TiTaC₂ (#166), (11-20) surface, 6.2 Å film | r2SCAN | density of states within about 0.2 eV of the Fermi level 0.438 states/eV per atom
RhAsI (#156), Se(As) center, 1 in 9 | PBE+D3(BJ) | density of states within about 0.4 eV of the Fermi level 0.421 states/eV per atom
Mg17La2 (P63/mmc) | PW91 | density of states within about 0.4 eV of the Fermi level 0.456 states/eV per atom
TaP (#109) | vdW-DF-cx (remark: doubtful: it includes the strain energy of another functional's geometry) | energy of formation -0.99 eV/atom
ordered Cd₀.₂₅Zn₀.₇₅O (#38), neutral Oᵢ center, 32-atom cell | PBEsol | largest shift of a host atom 0.568 Å
ordered Ta₀.₅Nb₀.₅Co₂ (#216), Mo(Ta) center, 1 in 4 | PBEsol (remark: doubtful) | net spin moment of the cell 2.697 μB | largest spin moment on one atom 0.205 μB
HfZrTi₂O₈ (#35), Bi(Hf) center, 1 in 4 | PBEsol+U | net spin moment of the cell 0.998 μB | largest spin moment on one atom 0.174 μB
ordered Cd₀.₂₅Hg₀.₇₅Te (#25), Li(Hg) center (site 1 of 4), 1 in 12 | PET-MAD-S 1.6+D3(BJ) (machine-learned potential) | substitution energy -1.15 eV